We ran r2SCAN on the (101) surface of Sr3AlO4F in I4/mcm (ending in half a plane of O2F over Sr, O, SrAl, O, Sr, O2F and Sr, from the bulk band edges) and found that its conduction band minimum below the vacuum level is 0.21 eV. We ran r2SCAN on the (100) facet of monoclinic zinc germanium nitride in P2_1/c (top layer Zn, then N, from the bulk band edges) and found that its conduction band minimum below the vacuum level is 3.51 eV. When the (11-22) facet of hexagonal BaZn(BO3)F in P-6 (top layer O, then O and BaZnBF, from the bulk band edges) is calculated with r2SCAN, the conduction band minimum below the vacuum level is 1.71 eV. When the (10-1) facet of monoclinic Rb3SmP2S8 in P2_1 (top layer Rb, then S, from the bulk band edges) is calculated with r2SCAN+rVV10 (remark: 4f levels left out), the conduction band minimum below the vacuum level is 1.97 eV. We ran r2SCAN+U on the (101) surface of BaMnO(BO3) in Pnma (ending in O (out of BaO3) over B, Ba, BaO2 (out of BaO3) and O, from the bulk band edges) and found that its conduction band minimum below the vacuum level is 2.24 eV. We ran r2SCAN on the (101) facet of tetragonal tribarium silicate in I4/mcm (top layer half a layer of O, then O and Ba, from the bulk band edges) and found that its conduction band minimum below the vacuum level is 0.36 eV. When the (10-12) surface of BaSrAg2P2 in P-3m1 (ending in P over Ag, from the bulk band edges) is calculated with HSE06, the conduction band minimum below the vacuum level is 2.32 eV. When the (11-1) facet of monoclinic Cu2Al2Te3S in C2 (top layer Cu, then Te, from the bulk band edges) is calculated with r2SCAN+rVV10, the conduction band minimum below the vacuum level is 3.83 eV. When the (01-12) facet of rhombohedral Ba4TiRu3O12 in R-3m (top layer BaO, then BaO, from the bulk band edges) is calculated with r2SCAN, the conduction band minimum below the vacuum level is 1.98 eV. We ran r2SCAN+rVV10 on the (001) facet of monoclinic KLi2(OH)3 in P2_1/m (top layer H, then O, from the bulk band edges) and found that its conduction band minimum below the vacuum level is -0.37 eV. We ran HSE06 on the (001) surface of Nb2Rh2GaSb in I-42d (ending in 2 Rh over Nb2GaSb, from the bulk band edges) and found that its conduction band minimum below the vacuum level is 3.83 eV. We ran r2SCAN on the (101) facet of monoclinic SrGa2As2 in P2/m (top layer Sr, then Ga, from the bulk band edges) and found that its conduction band minimum below the vacuum level is 2.31 eV. We ran HSE06 on the (010) facet of orthorhombic InAl4Sb5 in Imm2 (top layer AlSb, then AlSb, AlSb and InSb, from the bulk band edges) and found that its conduction band minimum below the vacuum level is 3.48 eV. When the (100) facet of orthorhombic La3SiN4F in Pnma (top layer NF, then 2 La, from the bulk band edges) is calculated with r2SCAN, the conduction band minimum below the vacuum level is 1.74 eV. We ran HSE06 on the (100) facet of orthorhombic Er2Cu2O5 in Pna2_1 (top layer half a layer of O, then Cu, Er, half a layer of O, O, 2 O, Er, Cu, Cu, Er, 2 O, O, 2 O, Er, Cu, Cu, Er, 2 O, O, 2 O, Er, Cu, Cu, Er, 2 O and O, from the bulk band edges) (remark: 4f levels left out) and found that its conduction band minimum below the vacuum level is 3.09 eV. When the (11-20) facet of rhombohedral Ca3MoO6 in R-3 (top layer CaO (out of CaO2), then 2 O, Ca, 2 O, 2 Mo, 2 O, Ca, 2 O, CaO2 and 2 Ca, from the bulk band edges) is calculated with HSE06, the conduction band minimum below the vacuum level is 2.50 eV. When the (110) facet of cubic bismuth silicon oxide in I23 (top layer Bi, then 3 O, from the bulk band edges) is calculated with r2SCAN, the conduction band minimum below the vacuum level is 2.74 eV. When the (010) facet of orthorhombic Y3AlO6 in Cmc2_1 (top layer 2 O, then O, from the bulk band edges) is calculated with HSE06, the conduction band minimum below the vacuum level is 1.89 eV. When the (20-1) facet of monoclinic potassium molybdate in C2/m (top layer K, then O, from the bulk band edges) is calculated with HSE06, the conduction band minimum below the vacuum level is -0.03 eV. When the (110) facet of orthorhombic magnesium heptaboride in Imma (top layer Mg, then 2 B, from the bulk band edges) is calculated with HSE06, the conduction band minimum below the vacuum level is 3.07 eV. When the (010) facet of triclinic C20H31N8O11V3Zn2 in P1 (top layer C, then O, 3 H (out of 4 H) and N, from the bulk band edges) is calculated with HSE06, the conduction band minimum below the vacuum level is 3.66 eV. When the (001) facet of CaFe2O4-type BaDy2S4 (top layer S, then BaS, from the bulk band edges) is calculated with r2SCAN+rVV10 (remark: 4f levels left out), the conduction band minimum below the vacuum level is 3.79 eV. We ran r2SCAN on the (100) facet of tetragonal arsenic pentoxide (top layer 2 O, then As, from the bulk band edges) and found that its conduction band minimum below the vacuum level is 7.31 eV. When the (001) surface of Ca2RhNbO6 in P21/c (ending in Ca2O2 over 2 O, from the bulk band edges) is calculated with HSE06, the conduction band minimum below the vacuum level is 1.58 eV. We ran HSE06 on the (001) facet of tavorite-type iron fluorosulfate in C2/c (top layer half a layer of Fe, then O, from the bulk band edges) and found that its conduction band minimum below the vacuum level is 6.65 eV. We ran HSE06 on the (001) surface of Zn2MoO4(TeO3) in P21 (ending in Te over O, from the bulk band edges) and found that its conduction band minimum below the vacuum level is 2.88 eV. When the (101) facet of tetragonal calcium tungstate (top layer O, then O, W and O, from the bulk band edges) is calculated with r2SCAN, the conduction band minimum below the vacuum level is 5.01 eV. We ran r2SCAN+rVV10 on the (010) facet of monoclinic C6H12ClCuNO5 in Cc (top layer H, then Cl, O, CuCH2, H, OH, N, O, C, C and C2H2, from the bulk band edges) and found that its conduction band minimum below the vacuum level is 5.15 eV. We ran HSE06 on the (001) facet of monoclinic Ba2V3O9 in P2_1 (top layer O, then BaO, from the bulk band edges) and found that its conduction band minimum below the vacuum level is 2.93 eV. We ran HSE06 on the (110) surface of MgCd2ZnSe4 in I-4 (ending in CdZnSe2 over Se, from the bulk band edges) and found that its conduction band minimum below the vacuum level is 4.33 eV. We ran r2SCAN+rVV10 on the (001) facet of monoclinic Cs2GeSe3 in C2/m (top layer half a layer of Se, then CsGe, from the bulk band edges) and found that its conduction band minimum below the vacuum level is 3.28 eV. We ran r2SCAN+rVV10 on the (100) surface of CsSbSe2 in P21/c (ending in Sb over Se, from the bulk band edges) and found that its conduction band minimum below the vacuum level is 3.15 eV.